Simulation summary

- C40 TaSi$_2$ (P6$_4$22): PBEsol+SOC theoretical band-gap energy 0.0 eV; vs observed: band gap = 0 eV (a metal, no gap)
- LiAgB$_2$S$_4$ (I$\bar{4}$), +1.12% shear strain between [110] and [001]: PBEsol theoretical band-gap energy 1.9 eV
- Sn$_2$GePb (P$\bar{6}$m2), +0.8% biaxial strain in the (10-10) plane: HSE06 theoretical band-gap energy 0.0 eV
- Hf2TiSe6 (R-3), on the lattice of Hf2ZrSe6: GW (G0W0@HSE06) theoretical band-gap energy 1.3 eV
- LaFCl$_2$ (P6$_3$/mmc), +0.8% biaxial strain in the (0001) plane: rev-vdW-DF2 (remark: doubtful: two programs disagree under rev-vdW-DF2) theoretical band-gap energy 4.3 eV
- C4H4O2 (P-1), at 4 GPa: DSH theoretical band-gap energy 6.8 eV
- CsCaSbCl$_6$ (P312): B3PW91 theoretical band-gap energy 4.9 eV
- CsK$_2$TlCl$_4$ (P2/m), +1.5% biaxial strain in the (010) plane, other dimensions held: PBEsol theoretical band-gap energy 4.0 eV
- Ba3Sn2GeF18 (R32): PBEsol theoretical band-gap energy 5.6 eV
- MnCoPd$_2$Ni$_2$ (P2/m), +1.5% uniaxial strain along [010], other dimensions held: HISS (remark: doubtful: it relaxed to a cell whose proportions differ from the given one's by over 8%) theoretical band-gap energy 0.0 eV
- CoPtNi2Al4 (I4mm): HISS theoretical band-gap energy 0.0 eV
- Pb$_2$Zn$_2$SeTe$_3$ (Pmm2), on the lattice of Pb2Cd2SeTe3: r2SCAN theoretical band-gap energy 0.0 eV
- MnCoAl$_2$ (P4/mmm): PBEsol theoretical band-gap energy 0.0 eV
- Sn$_3$NO$_4$F$_3$ (R3): PBEsol theoretical band-gap energy 1.5 eV
- Mg$_2$ZrTiN$_4$ (P2/m): HSE06 theoretical band-gap energy 1.6 eV
- Sr$_2$Pd$_3$AuBi$_4$ (P$\bar{4}$m2): MS-B86bl theoretical band-gap energy 0.0 eV